Simulation summary

At the a collision-limit estimate on CCSD(T)//PBE0-D3(BJ) level, the gas-phase reaction BiF3 → BiF2 + F (remark: not checked against measurements) shows a log10 of an upper bound on the high-pressure rate constant in s⁻¹ (200 °C) of -29.8, a log10 of an upper bound on the high-pressure rate constant in s⁻¹ (300 °C) of -21.6 and a log10 of an upper bound on the high-pressure rate constant in s⁻¹ (400 °C) of -15.9.